Calculated properties

the CsCl-type RuAl(110) / about 10 Å of melt-quenched TaN / CsCl-type RuAl(110) junction (min. energy over 3 small samples, stack read from bottom to top, orientation relationship: close-packed rows parallel) was studied in r²SCAN (remark: a learned potential made the glass), where its sum of net atomic Bader charges in the bottom RuAl per unit area equals -3.4 e/nm², its net Bader charge per unit area of the TaN equals 5.6 e/nm² and its net charge per unit area of the upper RuAl from Bader analysis equals -2.2 e/nm².
A Cu substitutional (Cu_Si) in silicon (Si) (ground-state configuration in each charge state) was studied in HSE06, where its relaxation volume for q = -2, EF at the VBM equals -3.1 Å^3, its V_rel (q = -2, EF = CBM) equals 2.6 Å^3, its biaxial strain coefficient of the defect formation energy ((001) plane, tensile positive), lowest value over all orientations, charge state -2, Fermi energy at the valence-band edge equals -54 meV/%, its biaxial strain coefficient of the defect formation energy ((001) plane, tensile positive), highest value over all orientations, charge state -2, Fermi energy at the valence-band edge equals 63 meV/%, its rate of change of the formation energy with uniaxial-stress tensile strain along [110], q = -2, Fermi energy at the valence band edge, lowest value over orientations equals -25 meV/% and its maximum strain derivative of the defect formation energy over orientations, uniaxial tension along [110], charge state -2, Fermi level at the VBM equals 29 meV/%.
SiF3CH3(ads) → CH3(ads) + SiF3(ads) on C54-phase TiSi2(111) with Si termination was studied in RPBE//rev-vdW-DF2 (remark: the reactant is unbound in this method, so this means little), where its forward barrier Ea,fwd, referenced to the adsorbed reactant equals 1.88 eV.
O_i defect in amorphous In-Ga-Zn oxide, cation ratio In:Ga:Zn = 1:4:1 (at a site where it rests at charge 0 as a peroxide ion, with O bonded to Ga at 1.84 Å, Zn at 2.04 Å, and O bonded to In at 2.22 Å, Ga at 2.28 Å, Fermi level at the conduction band minimum, against ½O2) was studied in DD-PBE0 (remark: a learned potential made the glass; not checked against measurements, and a related check on crystals missed; a single hole may be bound too weakly; one site in one model; includes a lasting rearrangement of the glass; a lower form of another sort isn't counted), where its charged-state formation energy (q = -1) equals -0.28 eV.